Q: What does AM05 give for AuInTe2 (space group #156)?
A: The heat of formation is -0.16 eV atom⁻¹.

Q: What does revPBE give for Ir6MoSi6 (space group #191) (remark: doubtful: it includes the strain energy of another functional's geometry)?
A: The heat of formation is -0.25 eV atom⁻¹.

Q: What does SevenNet-l3i5 (machine-learned potential) give for hafnium zirconate (HfZrO4) (space group #7)?
A: The heat of formation is -3.45 eV atom⁻¹.

Task: estimate the PET-OMat-S (machine-learned potential) result for Al5P4Sb (space group #82).
Answer: heat of formation -0.51 eV atom⁻¹

Task: estimate the GGA-PBE result for ZrGe2N4 (space group R3m).
Answer: heat of formation -0.30 eV atom⁻¹

Q: What does r²SCAN give for In2GeSiO7 (space group Cm) (remark: doubtful: it includes the strain energy of another functional's geometry)?
A: The heat of formation is -2.16 eV atom⁻¹.

Task: estimate the PBE+U result for Cs2InNiF6 (space group Fm-3m).
Answer: heat of formation -2.61 eV atom⁻¹

Task: estimate the TPSS result for IrCu5 (space group #166) (remark: doubtful: it includes the strain energy of another functional's geometry).
Answer: heat of formation 0.45 eV atom⁻¹

Task: estimate the GGA-PBE result for Hg3S2Te (space group #119).
Answer: heat of formation -0.13 eV atom⁻¹

Q: What does MACE-MPA-0 (machine-learned potential) give for Fe2Co2PdNi (space group P4/mmm)?
A: The heat of formation is 0.04 eV atom⁻¹.

Q: What does SevenNet-0 (machine-learned potential) give for yttrium(III) oxide (Y2O3) (space group #11)?
A: The heat of formation is -3.51 eV atom⁻¹.
Measurements on Y2O3 (cubic, Ia-3) find a formation enthalpy of -455.4 kcal/mol, or -3.95 eV/atom (298 K).

Q: What does GGA-PBE give for WMoO6 (space group #123)?
A: The heat of formation is -2.01 eV atom⁻¹.

Q: What does SevenNet-0 (machine-learned potential) give for Li6CdTl5 (space group #156)?
A: The heat of formation is -0.21 eV atom⁻¹.

Task: estimate the GGA-PBE result for B2 cobalt monosilicide.
Answer: heat of formation -0.32 eV atom⁻¹
In the lab, CoSi (FeSi type, P213) shows a formation enthalpy of -24 kcal/mol.

Task: estimate the GGA-PBE result for HfTi3C4 (space group #215).
Answer: heat of formation -0.23 eV atom⁻¹

Task: estimate the GGA-PBEsol result for TaNb2P3 (space group #43) (remark: doubtful: it includes the strain energy of another functional's geometry).
Answer: heat of formation -1.08 eV atom⁻¹

Q: What does BLYP give for PdPtGeSi (space group #6) (remark: doubtful: it includes the strain energy of another functional's geometry)?
A: The heat of formation is -0.38 eV atom⁻¹.

Q: What does MACE-MPA-0 (machine-learned potential) give for TaMnB4 (space group #160)?
A: The heat of formation is -0.51 eV atom⁻¹.

Task: estimate the r²SCAN result for Nb3Ru3SnGeSi2 (space group Pm).
Answer: heat of formation -0.30 eV atom⁻¹

Q: What does GGA-PBEsol give for B1 niobium(IV) carbide?
A: The heat of formation is -0.65 eV atom⁻¹.
In experiments on it, the formation enthalpy is -33.2 kcal/mol (298 K).

Q: What does SevenNet-l3i5 (machine-learned potential) give for FeCoNi2B4 (space group Pm)?
A: The heat of formation is -0.32 eV atom⁻¹.

Task: estimate the DFT-LDA result for InS (space group Fm-3m).
Answer: heat of formation -0.57 eV atom⁻¹
When InS (Pnnm) is measured, the formation enthalpy is -33 kcal/mol (298 K).

Q: What does WC give for Ta2Mo3Co3 (space group Amm2) (remark: doubtful: it includes the strain energy of another functional's geometry)?
A: The heat of formation is 0.16 eV atom⁻¹.

Task: estimate the GGA-PBEsol result for Sn2Si3C4Ge (space group #160).
Answer: heat of formation 0.42 eV atom⁻¹